{"formula": "C40 niobium disilicide (0001)", "sg": "P6_222", "case": "8.8 Å thick layer", "xc": "PW91", "electronic DOS in a window of about ±0.2 eV centered on the Fermi energy [states/eV per atom]": 0.770}